## bare Ge(100), with buckled dimers (p(2×2)), surface Ge atom (bonded to 3 Ge, and to O of the adsorbate; 0.6 Å below the adsorbate-free surface's top heavy atom) beside the adsorbed product of the step AlMe2(OiPr) → AlMe(OiPr)* + Me*, coverage 0.78 per nm²
r2SCAN on r2SCAN+rVV10 geometries results
remark: the product may have lower forms
ground-state Bader charge of Ge: 0.34 e
Bader charge on Ge in the core-hole state, including the charge of the hole: 0.15 e